DFT results

Pb₂HgS₃ (space group Immm) | PET-OMat-S (machine-learned potential) | lowest zone-centre optic mode frequency (negative when imaginary) -49.01 1/cm
La₂Au₄GaSb (space group R-3m), -2.4% (10-10) biaxial strain | PBEsol | calculated band gap 0.00 eV
Pt₄Bi₇Sb (space group R3), +1.6% biaxial (0001) strain at constant perpendicular cell length | PET-OMat-S (machine-learned potential) | energy difference ΔE with respect to the unstrained lattice 6.274 meV atom⁻¹ | mean biaxial stress (tension positive) 2.326 GPa
MoSSe (space group P-3m1) | GFN1-xTB (tight binding) (remark: doubtful: it relaxed to a cell whose proportions differ from the given one's by over 8%) | total energy with respect to the P3m1-ordered phase 12.33 meV atom⁻¹
Ga₆AlN₇ (space group C2/m) | PBE | calculated band gap 0.78 eV
SnGe₇ (space group P3m1) | GFN1-xTB (tight binding) | volume per atom 25.2 Å^3/atom
GeBi2SeTe3 (space group Imm2) | PET-MAD-S 1.6 (machine-learned potential) | lowest zone-centre optic mode frequency (negative when imaginary) -104.8 1/cm
InGa₄As₅ (space group R3m) | GFN1-xTB (tight binding) | bulk modulus K 58 GPa
Au₃PdSb (space group P2/m) | PET-OMat-S (machine-learned potential) | volume per atom 20.1 Å^3/atom
Li₅PS₄Cl₂ (space group Amm2), ε_[010] = +0.75%, uniaxial | LDA | energy difference ΔE with respect to the unstrained lattice 0.070 meV atom⁻¹ | uniaxial normal stress (compression negative) 0.295 GPa
Sn2STe (space group Cm), -2% uniaxial strain along [100] | PBE (remark: doubtful) | energy difference ΔE with respect to the unstrained lattice 2.886 meV atom⁻¹ | uniaxial normal stress (compression negative) -0.006 GPa
Ta₂VC₃ (space group Immm) | r2SCAN | DOS near EF (about ±0.2 eV) 0.424 states/eV per atom
Li₃SeS₂ (space group P4/mmm), at 5 gigapascals | PBEsol | volume per atom 14.3 Å^3/atom
TiTaSi₄ (space group Pm) | PET-OMat-S (machine-learned potential) | relative energy vs. the P21/m ordering with 67% heteroatomic pairs 1.557 meV atom⁻¹
α-LiAlO2 (space group R-3m), +1% biaxial strain in the (0001) plane | SevenNet-0 (machine-learned potential) | lowest zone-centre optic mode frequency (negative when imaginary) 219.7 1/cm
BaSr₂MgSn₂O₈ (space group P-3m1) | PBE | volume per atom 15.9 Å^3/atom
manganese chloride (space group C2/m), -1% (001) biaxial strain | LDA | volume per atom 20.3 Å^3/atom
FeWS₃Se (space group P3m1), at 1.5 gigapascals | rev-vdW-DF2 | net magnetic moment μ 0.28 μB/atom
Nb₂Mo₂S₅Se₃ (space group P3m1), +0.8% (0001) biaxial strain | PBE+D3(BJ) | energy difference ΔE with respect to the unstrained lattice 1.537 meV atom⁻¹ | mean biaxial stress (tension positive) 1.842 GPa
CdHgSSe (space group P3m1) | B3LYP | calculated minimum direct band gap 0.998 eV
AgFe₁₁O₁₇ (space group Cm) | r2SCAN | net magnetic moment μ 0.17 μB/atom
In3GaO6 (space group R3), +0.75% biaxial strain in the (0001) plane | HSE06@PBE | calculated band gap 2.88 eV
SrCaSn₂O₆ (space group P4/mmm) | PBEsol | calculated minimum direct band gap 2.539 eV
Ga₄As₃Sb (space group Pmm2) | r2SCAN | volume per atom 24.2 Å^3/atom